Simulation summary

At the r2SCAN+rVV10 level, Ba2RhBiN (barium rhodium bismuth nitride) [P4/mmm, No. 123] shows an absorption of a small sphere in water (400 to 700 nm) of 21 μm²/μm³ and an absorption of a small sphere in water (700 to 1350 nm) of 5.1 μm²/μm³.